Simulation summary

Compound & Symmetry & Case & Method & Remark & Result \\
\hline
Rb$_{2}$Ba$_{4}$Sr$_{2}$Ti$_{7}$O$_{20}$Cl$_{2}$(100) slab & Fmm2, No. 42 & - & r2SCAN+rVV10 & - & surface energy 0.19 J/m2 \\
AcPd$_{2}$ & Cmcm, No. 63 & - & r²SCAN & - & energy of formation -0.81 eV/atom \\
Li$_{2}$MgCdAl$_{2}$P$_{4}$ & I$\bar{4}$, No. 82 & - & r²SCAN & - & shear modulus 45 GPa; Young's modulus 111 GPa \\
Ac$_{4}$Ga$_{2}$AsN$_{5}$ & C2/c, No. 15 & - & r2SCAN+rVV10 & - & bulk modulus 100 GPa \\
Rb6Al3H4F11 & Pmmm & - & r²SCAN & - & hole self-trapping energy 1.31 eV; depth of the self-trapped hole's level 3.20 eV \\
In$_{8}$Bi(110) slab & I4/mmm, No. 139 & - & r2SCAN+rVV10 & - & work function 4.09 eV \\
HfZnGa$_{5}$ & P4/mmm, No. 123 & - & r²SCAN & - & shear modulus 36 GPa; Young's modulus 95 GPa \\
Cs$_{4}$ZrTiAs$_{4}$ & I$\bar{4}$, No. 82 & - & r²SCAN & - & energy of formation -0.74 eV/atom \\
Sb$_{3}$SeS$_{3}$ & P$\bar{1}$, No. 2 & - & r2SCAN+D4 & - & net moment 0.00 μB/atom \\
HgSn7S8 & Pmc21 & (001) surface & r2SCAN+rVV10 & - & surface energy 0.26 J/m2 \\
RbSc3Hf2N6 & P-3m1 & - & r²SCAN & - & energy of formation -1.87 eV/atom \\
NaLiMgSnSe$_{4}$ & I$\bar{4}$, No. 82 & - & r2SCAN+rVV10 & - & volume 26.9 Å³/atom \\
ScHf$_{3}$N$_{5}$ & P2$_{1}$/m, No. 11 & - & r²SCAN & - & density 9.22 g/cm³; cohesive energy 7.12 eV/atom \\
In$_{2}$Ga$_{7}$AlAs$_{10}$ & P1, No. 1 & - & r2SCAN+rVV10 & - & calculated band gap 0.95 eV \\
LiCuAl2S4 & Pc & - & r²SCAN & - & volume 19.0 Å³/atom \\
Bi$_{2}$MgTe$_{4}$(311) slab & Fd$\bar{3}$m, No. 227 & - & r2SCAN+rVV10 & - & surface energy 0.42 J/m2 \\
CaBi$_{2}$O$_{4}$ & P4$_{2}$/mbc, No. 135 & - & HSE & - & calculated band gap 3.75 eV \\
Cs$_{2}$Pd$_{3}$Se$_{4}$ & Fmmm, No. 69 & selenium vacancy & the study of a defect (r2SCAN, against HSE06's band edges) & - & defect's formation energy in mid-gap, under the growth that favours it 1.07 eV \\
La$_{6}$Pd$_{7}$Se$_{3}$ & P4/mmm, No. 123 & - & r²SCAN & - & shear modulus 37 GPa; Young's modulus 97 GPa \\
corundum-type V2O3 & R-3c & - & HSE & the magnetic order is undecided & net moment 0.00 μB/atom \\
TiB4O2N4 & P-1 & - & r2SCANh & - & energy of formation -1.90 eV/atom \\
aluminum arsenite (AlAsO$_{3}$) & C2/c, No. 15 & - & r2SCAN+rVV10 & - & energy of formation -2.23 eV/atom \\
SrB$_{7}$C$_{2}$N$_{4}$H$_{3}$ & P1, No. 1 & - & HSE & - & net moment 0.00 μB/atom \\
MgIrIn & Fddd, No. 70 & - & r2SCAN+rVV10 & - & density 9.55 g/cm³; energy above competing phases 46 meV/atom; cohesive energy 4.34 eV/atom; states at Fermi level 0.37 per eV per atom \\
rhodium vanadate (RhVO$_{4}$) & I4$_{1}$md, No. 109 & (310)-oriented surface & r²SCAN & may be polar & surface energy 1.07 J/m2 \\
Ni$_{5}$PtO$_{8}$ & P4$_{3}$32, No. 212 & - & r²SCAN & - & energy of formation -1.03 eV/atom \\
Ca$_{2}$GaSbO$_{6}$ & R$\bar{3}$, No. 148 & - & HSE & - & calculated least direct gap 4.41 eV; calculated band gap with spin-orbit coupling 4.26 eV \\
Na$_{2}$Ca$_{11}$Mg$_{21}$Ga$_{2}$O$_{36}$(0001) slab & P3m1, No. 156 & - & r²SCAN & may be polar & surface energy 2.51 J/m2 \\
calcium uranate (CaUO$_{4}$) & Cmmm, No. 65 & interstitial helium atom & r²SCAN & - & binding energy of one added He atom -0.86 eV; volume that one added He atom takes up 0.2 Å³; change of the cell's net moment with one He atom added 0.00 μB \\
BaSiS$_{3}$(101) slab & Pnma, No. 62 & - & r²SCAN & - & surface energy 0.39 J/m2 \\
NaCu$_{2}$O$_{4}$(101) slab & I4$_{1}$/a, No. 88 & - & r2SCAN+U+rVV10 & - & surface energy 0.63 J/m2 \\
Ho$_{2}$PdSn$_{6}$ & Cmmm, No. 65 & - & r²SCAN & - & density 8.59 g/cm³; energy above competing phases -1 meV/atom; states at Fermi level 0.30 per eV per atom \\